crystal, symmetry, system, functional, remark, result
amorphous 1:1:4 indium-gallium-zinc oxide, -, "Zn atom (bonded to 4 O; to 5 O without the defect; 2.35 Å from the defect) at an O vacancy holding one H (charge -1; as H on metal; the missing O was bonded to 1 In, 1 Ga and 1 Zn; nearest metals Ga at 2.0 Å, In at 2.1 Å, Zn at 2.4 Å, In at 3.2 Å and Zn at 3.5 Å)", LAK on r²SCAN geometries, "such values missed their lab check; a learned potential made the glass; it may ionize in a larger cell; metals trap two of the electrons, and in HSE06 such forms are almost never as stable as charge +1; the sign means little, as η is near 1", quadrupole coupling C_Q of ⁶⁷Zn 16.4 MHz
bare W(110), -, "reaction Ta(NtBu)(NMe2)3 → C10H26N4Ta* + H* (by C-H scission; Ta(NtBu)(NMe2)3 = (tert-butylimido)tris(dimethylamido)tantalum) at a full inhibitor layer of butanethiol (bound by BuSH → C4H9* + S* + ½ H2; 2.7 per nm²), 1.48 nm² cell, gas at 10 Pa", transition-state theory on rev-vdW-DF2//r²SCAN+rVV10, not checked against measurements; assumes that the H is carried off; with estimated vibrations, "log10 of the net rate per site in s⁻¹, ignoring competing reactions (150 °C) -11.1; log10 of the net rate per site in s⁻¹, ignoring competing reactions (250 °C) -10.3; log10 of the net rate per site in s⁻¹, ignoring competing reactions (350 °C) -9.7"
short-circuited Al(111)/wurtzite AlN(0001)/Al(111) capacitor, -, "10 cation planes thick, fcc Al strained to fit the film, abrupt single-domain model, at the interface that the polarization points away from", r²SCAN+rVV10, not checked against measurements; an electrode reconstructed, areal density of contacts from the film's N to the electrode's Al 12.0 per nm²; shortest length of contacts from the film's N to the electrode's Al 1.91 Å; mean length of contacts from the film's N to the electrode's Al 1.93 Å; areal density of contacts from the film's Al to the electrode's Al 1.7 per nm²; shortest length of contacts from the film's Al to the electrode's Al 2.90 Å; mean length of contacts from the film's Al to the electrode's Al 2.90 Å
an antiparallel bilayer of SnS2 midway between AbC AcB and AbC BaC stacking, -, "under a vertical pressure of 8 GPa, sites lettered from the bottom, anions in capitals", LDA, not checked against measurements, energy (enthalpy) relative to AbC AcB stacking 96.27 meV per unit cell; interlayer spacing between the facing atomic planes 2.325 Å
amorphous InGaZnO₄ with a low mass density of 5.24 g cm⁻³, -, "O atom (neighbours Ga at 1.84 Å (which has 4 O), Zn at 1.88 Å (3 O), In at 2.15 Å (5 O); 2.98 Å from the defect) at an O vacancy (charge +2; the missing O was bonded to 1 In, 1 Ga and 1 Zn; nearest metals In at 2.2 Å, Zn at 2.2 Å, Ga at 2.8 Å, Zn at 3.1 Å and In at 3.5 Å)", r2SCAN, "not checked against measurements; a learned potential made the glass; includes a lasting rearrangement of the glass; without the cell's charged background, about 0.2 eV higher per unit of positive charge; with the core hole its sign may differ", initial-state O 1s binding-energy shift (relative to its element's mean in the defect-free film) 0.34 eV; initial-state O 1s binding-energy shift (relative to the same atom without the defect) 0.51 eV
gaseous Ga(NEt2), -, name: (diethylamido)gallium, ωB97M-V without VV10//ωB97X-D3(BJ), -, dipole moment 0.90 D
polar orthorhombic (Pca21) Hf₀.₅Zr₀.₅O₂ with La on 6.25% of the cation sites and compensating vacancies on 1.56% of the O sites, -, "(001) film at 0% biaxial strain, one quasi-random Hf15Zr15La2O63 cell, single domain, axis 1 the long one and 3 along the polarization as counted from fluorite", PBEsol, not checked against measurements, elastic constant C11 343 GPa; elastic constant C22 352 GPa; elastic constant C33 353 GPa; elastic constant C23 122 GPa; elastic constant C13 111 GPa; elastic constant C12 137 GPa
amorphous HfO₂ surface with an OH density of 6.7 nm⁻², -, "reaction O-H* + Hf(MeCp)2Me(OMe) → O-Hf(MeCp)2(OMe)* + CH4 (Hf(MeCp)2Me(OMe) = methoxo(methyl)bis(methylcyclopentadienyl)hafnium) at a full inhibitor layer of (dimethylamino)trimethylsilane (bound by SiMe3(NMe2) + H* → SiC3H9* + C2H7N; 2.5 per nm²), 1.19 nm² cell, gas at 10 Pa", transition-state theory on ωB97M-V//r²SCAN+rVV10, "not checked against measurements; a spectator ligand has slipped on or left its metal; a surface atom is drawn up, over an unknown barrier; one patch of a glass that a learned potential made; with estimated vibrations", "log10 of the net rate per site in s⁻¹, ignoring competing reactions (150 °C) -27.9; log10 of the net rate per site in s⁻¹, ignoring competing reactions (250 °C) -23.5; log10 of the net rate per site in s⁻¹, ignoring competing reactions (350 °C) -20.5"
R-type MoSe₂/WSe₂ heterobilayer (MoSe₂ on top) with AbA CaC stacking, -, "sites lettered from the bottom, anions in capitals, strained to a common lattice, in an applied vertical field D/ε0, positive upward, atoms held fixed", rev-vdW-DF2, not checked against measurements, energy relative to AbA BcB stacking at -2 V/nm 2.28 meV per unit cell; energy relative to AbA BcB stacking at -1 V/nm 1.72 meV per unit cell; energy relative to AbA BcB stacking at -0.4 V/nm 1.39 meV per unit cell; energy relative to AbA BcB stacking at 0 V/nm 1.17 meV per unit cell; energy relative to AbA BcB stacking at 0.4 V/nm 0.94 meV per unit cell; energy relative to AbA BcB stacking at 1 V/nm 0.61 meV per unit cell
gas-phase dissociation SiCl3(OMe) → SiCl3 + OCH3, -, -, B2GP-PLYP-D3(BJ)//ωB97X-D3(BJ), not checked against measurements, bond dissociation energy at 0 K 5.01 eV
the reaction C2H5* → C2H4* + H* on Mo(321), -, -, optB88-vdW//rev-vdW-DF2, not checked against measurements, reaction energy (each species adsorbed separately) -0.27 eV
H interstitial near the amorphous ZrO₂/amorphous Al₂O₃ interface, -, "2.2 Å into the amorphous Al2O3 from interface 1, bonded to 1 O at charge +1, bonded to 1 Al at charge -1", TASK, "one site in one model; the H stays a proton, with its electrons on the stack's own atoms; the same calculation in HSE06 missed its lab check", effective correlation energy U (charge 0) -0.93 eV
gas-phase dissociative ionization e⁻ + SiH3(StBu) → SiH2(StBu) + H⁺ + 2 e⁻, -, -, PBE0-D3(BJ)//ωB97X-D3(BJ), not checked against measurements, thermochemical threshold energy at 0 K 17.20 eV
an isolated pair of neutral P and Kr atoms, -, "lowest electronic state found, relative to the separate atoms", scalar-relativistic ωB97M-V, not checked against measurements, interaction energy (1.1 Å apart) 77.19 eV; interaction energy (1.2 Å apart) 51.98 eV; interaction energy (1.3 Å apart) 34.83 eV; interaction energy (1.4 Å apart) 23.35 eV; interaction energy (1.5 Å apart) 15.73 eV; interaction energy (1.6 Å apart) 10.70 eV
TaRhGe, "Pnma, no. 62", "r2SCAN structure, axes b < a < c", PBEsol + Boltzmann transport with a constant mean free path, the same calculation in r2SCAN missed its lab check; the mean Hall coefficient's sign depends on the scattering that is assumed, ordinary weak-field Hall coefficient at 295 K (negative if electron-like) (field along a) 20.2 ×10⁻¹⁰ m³/C; ordinary weak-field Hall coefficient at 295 K (negative if electron-like) (field along b) 20.1 ×10⁻¹⁰ m³/C; ordinary weak-field Hall coefficient at 295 K (negative if electron-like) (field along c) -3.93 ×10⁻¹⁰ m³/C; ordinary weak-field Hall coefficient at 295 K (negative if electron-like) (averaged over directions) 12.1 ×10⁻¹⁰ m³/C
Al-substituted m-phase ZrO₂ (P21/c) with an Al cation fraction of 6.25% and a compensating O-vacancy fraction of 1.56%, -, "clamped to the polar phase's (001) plane at 0% biaxial strain, in its own lowest orientation, one quasi-random Zr30Al2O63 cell", HSE06 on r²SCAN+rVV10 geometries, not checked against measurements, highest filled level relative to the polar Pca21 film's (aligned at the anions) -0.03 eV; lowest empty level relative to the polar Pca21 film's (aligned at the anions) 0.01 eV
aqueous Si-O bond rupture in the Si(NH₂)₂(OH)-OSiH₃ cluster model of Si oxynitride with HF as the etching species, -, "3 further explicit waters, etchant at 1 mol/L, associative path", ωB97M-V/SMD//B3LYP-D4, this method missed its lab check, electronic energy of the reactant complex relative to the separated reactants -60.9 kJ/mol; electronic energy of the first transition state relative to the separated reactants (Si-O forms) -47.7 kJ/mol; electronic energy of the first intermediate relative to the separated reactants (adduct) -70.8 kJ/mol; electronic energy of the second transition state relative to the separated reactants (2 H transfers) -47.0 kJ/mol; electronic energy of the second intermediate relative to the separated reactants (adduct) -74.3 kJ/mol; electronic energy of the third transition state relative to the separated reactants (3 H transfers) -51.3 kJ/mol
initially clean Ge(100)-p(2×2) with buckled dimers after adsorption of 18.8 O atoms per nm², -, "removal of one surface atom as GeO(g), 1.28 nm² cell", RPBE//r²SCAN+rVV10, "not checked against measurements; a rebuilt layer, which a real surface needn't reach; an upper bound", "removal energy (at the easiest site found, with any ligands taken from the surface) 2.67 eV"
"aqueous conversion of [Cu(C3H3NS)(H2O)5]²⁺ (octahedral, doublet, ligand bound by 1 ring N) to [Cu(C3H3NS)(H2O)4]²⁺ (square pyramidal, doublet, ligand bound by 1 ring N)", -, "balanced by liquid water; ligand, in any protonation state: thiazole", PBE0-D3(BJ)/SMD//B3LYP-D4 with no outer waters, not checked against measurements, standard Gibbs energy change at 25 °C -1.4 kJ/mol
gas-phase ion-pair formation e⁻ + PMe3 → PMe2⁺ + CH3⁻ + e⁻, -, -, ωB97M-V//ωB97X-D3(BJ), not checked against measurements, thermochemical threshold energy at 0 K 10.86 eV
formation of [Cu(C₂H₄N₄)(H₂O)₅]²⁺ from [Cu(H₂O)₆]²⁺ and C₂H₄N₄ in aqueous solution with release of H₂O, -, "ligand, in any protonation state: 3-amino-1,2,4-triazole", LC-ωPBE-D3(BJ)/SMD//B3LYP-D4 with no outer waters, the same calculation in ωB97M-V/SMD missed its lab check; the method's mean absolute error on like measurements is 8.8 log units, log10 of the binding constant at 25 °C 7.0
amorphous SiO2 with 4.1 OH per nm², -, "reaction O-H* + HfCl4 → O-HfCl3* + HCl at a full inhibitor layer of 1,3-diisopropylimidazol-2-ylidene (bound by IiPr + H* → C9H17N2*; 0.7 per nm²), 1.45 nm² cell, gas at 10 Pa", transition-state theory on rev-vdW-DF2//r²SCAN+rVV10, not checked against measurements; one patch of a glass that a learned potential made; the slab has a lower form; with estimated vibrations, Arrhenius activation energy of the reaction from the adsorbed state (250 °C) 1.07 eV; log10 of the rate constant of the reaction from the adsorbed state in s⁻¹ (250 °C) 2.8; log10 of the reverse rate constant in s⁻¹ (250 °C) 4.5; Arrhenius activation energy of desorption of the gaseous product (250 °C) 0.27 eV; log10 of the rate constant of desorption of the gaseous product in s⁻¹ (250 °C) 13.0; log10 of the reaction probability per collision (250 °C) 0.0
Al₃Sc, "Pm-3m, no. 221", nitrogen interstitial migration, PBEsol on rescaled r²SCAN geometries, not checked against measurements, migration barrier for diffusion in three dimensions (without zero-point energy) 1.11 eV; migration barrier for diffusion in three dimensions (with zero-point energy from r2SCAN) 1.09 eV
wurtzite ZnO with Na on 8.33% of the cation sites and Al on 8.33% of the cation sites, -, "stress-free, one quasi-random Zn40Na4Al4O48 cell", r2SCAN, not checked against measurements, lattice constant a 3.248 Å; lattice constant c 5.214 Å